Calculated properties

Calculations on PrTbH2Cl4 (space group P-6m2, hexagonal) with r²SCAN+rVV10 (remark: 4f levels left out) yield an energy above the convex hull of 15 meV/atom and a calculated density of 4.44 g/cm3.
With r²SCAN+rVV10, we obtain for SeF (space group P1, triclinic) a bulk modulus divided by modulus of rigidity of 2.01, a longitudinal speed of sound of 2.31 km/s, a sound velocity vT (shear mode) of 1.26 km/s, an average speed of sound of 1.41 km/s, a Debye temperature θD of 153 K and a minimum phonon thermal conductivity of 0.36 W/(m K).
With r2SCAN, we obtain for MnAu8In2 (space group Immm, orthorhombic) a manganese site moment of 4.34 Bohr magnetons.
Calculations on Zr5AuSb3 (space group P63/mcm, hexagonal) with r2SCAN yield an unscreened Drude plasma energy of 2.76 eV, a minimum unscreened plasma energy over polarizations of 2.17 eV, an energy of the lowest-lying plasmon of 16.30 eV, an absorptance averaged over the solar spectrum in the opaque limit of 46 %, a visible light transmittance of a 10 nm film of 28 % and a hyperbolic spectral bandwidth Δ(ħω) of 0.00 eV.
Calculations on K3NaTl2Cl6 (space group C2/m, monoclinic) with r²SCAN+rVV10 yield an energy above the convex hull of 32 meV/atom, an atomization energy per atom of 3.25 eV per atom, a calculated density of 3.56 g/cm3 and a formation energy with SOC of -1.846 eV per atom.
With r2SCAN, we obtain for TiMn2GaC2 (space group P63/mmc, hexagonal) a volume scaling exponent of the magnetic moment of 1.70 and a bulk modulus of 168 GPa.
With r2SCAN, we obtain for Sr4Ag3Au5 (space group Pm, monoclinic) a N(EF) of 0.30 per eV per atom.
Calculations on La3MnAlSe7 (space group P63, hexagonal) with r²SCAN+rVV10 yield a total magnetic moment per atom of 0.00 μB/atom.